First-principles data

(110) orthorhombic Ni<sub>2</sub>Zr<sub>2</sub>Ge<sub>3</sub> surface [Cmcm, orthorhombic], 7.6 Å film
functional: DFT (LDA)
workfunction: 3.8 eV

(100) tetragonal CaAuCuGe<sub>2</sub> surface [I-4m2, tetragonal], 8.5 Å film
functional: r²SCAN+SOC
workfunction: 4.2 eV

NbMo3S8, sheet
functional: rMS-RPBEl
workfunction: 5.8 eV

MgPtIn, (100) film, about 14 Å thick, with Ga for the outermost In
functional: DFT-HSE06
workfunction: 3.8 eV

(100) tetragonal Mg<sub>5</sub>LaY<sub>2</sub> surface [I4/mmm, tetragonal], 13.2 Å film
functional: DFT-HSE06
workfunction: 3.5 eV

Ca8RhAg2 [C2/m], (100) surface, 8.7 Å film
functional: SOGGA
workfunction: 2.8 eV

(001) orthorhombic SrMg<sub>2</sub>Ag surface [Cmcm, orthorhombic], 4.2 Å film
functional: DFT-r2SCAN
workfunction: 2.9 eV

(110) tetragonal AgCu<sub>5</sub>Zn<sub>4</sub> surface [P4/mmm, tetragonal], 6.2 Å film
functional: DFT-r2SCAN
remark: doubtful: the cells may differ in a second way, such as a distortion that only some of them made, so their differences needn't come from the stated change
workfunction: 4.7 eV

(11-20) hexagonal Ta<sub>2</sub>MoN<sub>3</sub> surface [P-6m2, hexagonal], 8.7 Å film
functional: HISS
workfunction: 4.7 eV

(11-20) rhombohedral Ti<sub>2</sub>Ta<sub>2</sub>Ru<sub>3</sub>Cu surface [R3m, rhombohedral], 8.7 Å film
functional: DFT-r2SCAN
workfunction: 4.5 eV

Ru3Pt2Ni [P3m1], (11-20) surface, 5.4 Å film
functional: DFT-PBEsol
workfunction: 4.9 eV

(10-10) hexagonal YbAuSb surface [P6<sub>3</sub>mc, hexagonal], 16.1 Å film
functional: DFT-PBEsol
workfunction: 4.4 eV

WRu4Al3 [I4/mmm], (100) surface, 10.6 Å film
functional: HISS
workfunction: 4.8 eV

rhombohedral Ag<sub>2</sub>TcBr<sub>6</sub> [R-3, rhombohedral], two-dimensional structure, 1 layer
functional: rVV10
workfunction: 5.9 eV

TiPtAu [P4/nmm], (001) surface, 8.5 Å film
functional: DFT-HSE06
workfunction: 5.1 eV

TiRhCoZn [F-43m], (110) surface, 6.2 Å film
functional: DFT-r2SCAN
workfunction: 4.5 eV

(110) tetragonal V<sub>5</sub>Cr<sub>3</sub> surface [P4/mmm, tetragonal], 10.2 Å film
functional: DFT-r2SCAN
workfunction: 4.9 eV

(11-20) hexagonal Hf<sub>2</sub>AsP surface [P6<sub>3</sub>/mmc, hexagonal], 5.5 Å film
functional: DFT-HSE06
workfunction: 4.0 eV

Au2Al [Pnma], (100) surface, 6.8 Å film
functional: DFT-HSE06
workfunction: 4.5 eV

(010) orthorhombic CaYPt<sub>2</sub> surface [Amm2, orthorhombic], 9.6 Å film
functional: DFT-HSE06
workfunction: 3.4 eV

(001) monoclinic SrIrO<sub>4</sub> surface [C2/c, monoclinic], 7.6 Å film
functional: DFT-PBEsol
workfunction: 5.1 eV

V<sub>5</sub>Mo<sub>2</sub>, (100)-oriented film, about 9 Å thick ({332} on the underlying cubic axes), with Ta for the outermost V
functional: DFT-r2SCAN
workfunction: 3.6 eV

(001) orthorhombic Au<sub>5</sub>Ag<sub>6</sub>Zn surface [Immm, orthorhombic], 12.0 Å film
functional: DFT-r2SCAN
workfunction: 4.5 eV

Ta4GaB [P4/mcc], (110) surface, 8.5 Å film
functional: DFT-PBEsol
workfunction: 4.1 eV

(11-20) trigonal VWTaC<sub>3</sub> surface [P3m1, trigonal], 4.6 Å film
functional: DFT-PBEsol
workfunction: 4.5 eV

(101) tetragonal Au<sub>5</sub>Cu<sub>4</sub>Ge surface [P4/mmm, tetragonal], 6.1 Å film
functional: vdW-DF
workfunction: 4.4 eV

(110) tetragonal Mn<sub>2</sub>FeAl<sub>3</sub> surface [P4/mmm, tetragonal], 8.0 Å film
functional: DFT-HSE06
remark: doubtful
workfunction: 4.7 eV

(110) tetragonal Zr<sub>2</sub>Pt<sub>2</sub>GaBi surface [I-42d, tetragonal], 4.5 Å film
functional: DFT-r2SCAN
workfunction: 3.8 eV

(110) cubic CaScZnGa surface [F-43m, cubic], 7.3 Å film
functional: r²SCAN+SOC
workfunction: 3.6 eV

(110) tetragonal Hf<sub>8</sub>Sn surface [I4/mmm, tetragonal], 13.4 Å film
functional: DFT-HSE06
workfunction: 4.0 eV

(101) tetragonal CaLaCo<sub>4</sub>Ge<sub>4</sub> surface [P4/mmm, tetragonal], 14.8 Å film
functional: r²SCAN+rVV10
workfunction: 4.5 eV

Sc5IrNi4 [P4/mmm], (110) surface, 6.6 Å film
functional: DFT-r2SCAN
workfunction: 3.7 eV